Calculated properties

We ran SevenNet-l3i5 (machine-learned potential) on a TiSiO$_4$(010) slab (space group Pmc2$_1$, No. 26) (film thickness 15.3 Å) and found that its surface energy is 1.21 J/m2. When an In$_{Cd}$ center (site 1 of 2) in SnTiCd$_2$O$_6$ (space group R3, No. 146) (1 of 8 replaced) is calculated with r2SCAN, the substitution energy is 0.25 eV. We ran r2SCAN on a S$_{N}$ center (site 1 of 8) in MoWN$_2$ (space group P3m1, No. 156) (4.17% S-doped) and found that its lattice constant a is 2.865 Å, its lattice constant c is 23.16 Å, its mean distance from the doped site to its 6 nearest neighbours is 2.330 Å and its change in volume per atom is 1.777 %. We ran HSE06@PBE on the (001) surface of GeSi2 (space group C2/c) (9.7 Å film, hydrogen-capped) and found that its theoretical band gap is 1.40 eV. When a 2D sheet of CdCl$_2$ (space group R$\bar{3}$m, No. 166) (1L) is calculated with LDA, the electron affinity is 4.58 eV. When InSc$_5$N$_6$ (space group C2/m, No. 12) is calculated with TPSS (remark: doubtful: it includes the strain energy of another functional's geometry), the energy of formation is -1.62 eV/atom. When a zinc-blende BP(110) slab (space group F$\bar{4}$3m, No. 216) (film thickness 9.6 Å) is calculated with PBE+D3(BJ), the electron affinity is 5.10 eV. We ran PBEsol on a Sn$_2$CuAu(11$\bar{2}$0) slab (space group P$\bar{3}$m1, No. 164) (film thickness 4.3 Å) (remark: doubtful: it includes the strain energy of another functional's geometry) and found that its surface energy is 0.80 J/m2. When a neutral V$_{Si}$ center (next to 9 Si, 3 Ti and 2 W) in WTiSi$_4$ (space group F222, No. 22) (36 atoms per supercell) is calculated with PBEsol, the mean outward shift of the defect site's first shell of neighbours is -0.044 Å and the largest shift of a host atom is 0.169 Å. When a (100)-cut slab of Pd$_2$CaAs$_2$ (slab thickness of about 9 Å, surface indexed in the ordered cell) is calculated with LDA (remark: doubtful), the density of states within about 0.2 eV of the Fermi level is 0.447 states/eV per atom. We ran PW91 on a zinc-blende SiGe(110) slab (H-terminated 7.9 Å slab) (remark: doubtful: it includes the strain energy of another functional's geometry) and found that its surface energy relative to the bulk and H2 molecules is 0.103 J/m². When Pd$_2$ZnCu$_3$ (space group P$\bar{3}$m1, No. 164) is calculated with PET-MAD-S 1.6 (machine-learned potential) (remark: doubtful: the cell and its end members may not have kept one structure), the energy of mixing from CuZn and CuPd in the Pm-3m structure is -48.57 meV/atom. When a NiAs-type VP(11$\bar{2}$0) slab (film thickness 12.4 Å) is calculated with rev-vdW-DF2, the theoretical band gap is 0.00 eV. When Ca3S2Se (space group P-6m2) is calculated with PBEsol, the mean electron mass is 0.57 m_e. We ran LDA on a 2D sheet of SiSSe (space group P3m1, No. 156) (thickness of 2 layers) and found that its mean electron mass is 0.25 m_e. When a MnRhS$_4$(010) slab (space group P2$_1$/c, No. 14) (film thickness 5.5 Å) is calculated with vdW-DF-C09 (remark: doubtful: it includes the strain energy of another functional's geometry), the surface energy is 1.53 J/m2.